First-principles data

Crystal  Symmetry  Functional  Remark  Calculated electronic band gap [eV]  observed
Bi<sub>7</sub>CrSi<sub>8</sub>O<sub>28</sub>  P1  HSE06  -  3.93  -
CdZn<sub>4</sub>Te<sub>4</sub>Se  Imm2  evGW0  -  2.38  -
Tl<sub>2</sub>ZrTe<sub>3</sub>  P2<sub>1</sub>/m  HSE06  -  0.24  -
Bi<sub>5</sub>Al<sub>3</sub>Br<sub>12</sub>  R-3c  r²SCAN+rVV10  -  1.83  -
Cu<sub>3</sub>PS<sub>4</sub>  Pmn2<sub>1</sub>  HSE06  -  2.24  -
Tb<sub>2</sub>Ti<sub>2</sub>O<sub>5</sub>S<sub>2</sub>  I4/mmm  HSE06  4f levels left out  1.91  -
HfTiO4  Cmmm  HSE06  -  3.74  HfTiO4 (orthorhombic, Pbcn): optical gap 3.42 eV (film, annealed, indirect allowed transition, XPS Hf:Ti 0.38:0.62, optical absorption)
GaSiSe  R-3m  r²SCAN  -  1.27  -
Y2NiInGe5  Amm2  r²SCAN  -  0.00  -
Sr<sub>14</sub>Sn<sub>3</sub>As<sub>12</sub>  R3  r²SCAN  -  1.22  -
Zn<sub>16</sub>GaAl<sub>15</sub>O<sub>16</sub>N<sub>16</sub>  Cm  r²SCANh  -  3.26  -
Hf<sub>3</sub>InN  Cmcm  HSE06  -  0.00  -